| Compound | System | Theory | Remark | Result |
|---|---|---|---|---|
| the reaction RuO(dmbd)* → Ru(dmbd)* + O* on Ru(0001) | dmbd: 2,3-dimethylbutadiene | r²SCAN+rVV10//rev-vdW-DF2 | the same calculation in rev-vdW-DF2 missed its lab check | barrier height from the adsorbed reactant to the transition state 0.14 eV |
| MoO2Cl2* dissociation to MoO2Cl* + Cl* on H/Mo(110) with 5.3 H atoms/nm² | cell cross-section 1.12 nm^2 | rev-vdW-DF2 | this method missed its lab check on clean surfaces' barriers; it may split as it lands | barrier height from the adsorbed reactant to the transition state 0.44 eV |
| dissociation of adsorbed CCHCHCCHO into adsorbed CCHCHCCO and H on Rh(211) | - | rev-vdW-DF2 | this method missed its lab check | barrier height from the adsorbed reactant to the transition state 0.83 eV |
| reaction SiH2N(CH3)2* → N(CH3)2* + SiH2* on Si/Ti-terminated C54-TiSi2(131) (axes a < b < c) | - | optB88-vdW//rev-vdW-DF2 | the same calculation in rev-vdW-DF2 missed its lab check | barrier height from the adsorbed reactant to the transition state 0.30 eV |
| reaction Rh(C2H4)2(Cp)* → Rh(C2H4)(Cp)* + C2H4* on Al/Rh-terminated RhAl(110) | - | RPBE//rev-vdW-DF2 | only an estimate, as no saddle converged; the reactant is unbound in this method, so this means little | barrier height from the adsorbed reactant to the transition state 1.39 eV |
| dissociation of adsorbed CH2CH(CH2)O into adsorbed CH2CHCH2 and O on Ir(211) | - | rev-vdW-DF2 | this method missed its lab check | barrier height from the adsorbed reactant to the transition state 0.70 eV |
| the reaction CH3CH2CH2CH3* → CH3CH2CH2CH2* + H* on Ni/Si-terminated NiSi(111) | - | optB88-vdW//rev-vdW-DF2 | the same calculation in rev-vdW-DF2 missed its lab check | barrier height from the adsorbed reactant to the transition state 1.37 eV; energy of the activated complex relative to the reactant in the gas phase 0.85 eV |
| the reaction Mo(C6H6)* → Mo(cyclo[CCHCHCHCHCH])* + H* on Si-terminated Mo3Si(110) | - | rev-vdW-DF2 | this method missed its lab check | barrier height from the adsorbed reactant to the transition state 1.67 eV |
| reaction cyclo[CCCHCHCHCH]* → CHCHCHCHCC* on Mo/N-terminated β-Mo2N(001) | - | RPBE//rev-vdW-DF2 | - | barrier height from the adsorbed reactant to the transition state 1.40 eV |
| the reaction O2* → 2 O* on Si-terminated tetragonal MoSi2(112) precovered with 7.3 O per nm² | 1.24 nm² cell | rev-vdW-DF2 | this method missed its lab check on clean surfaces' barriers; the surface itself rearranges; the layer rearranges into a lower form than its reference; an adsorbed state may be short-lived; it may split as it lands; the layer has a lower arrangement that the search missed; counts from the reactant's rearranged layer; the top may be too high, as its layer is in a higher form than the reactant's; may include a further rebuilding of the surface | barrier height from the adsorbed reactant to the transition state 0.54 eV |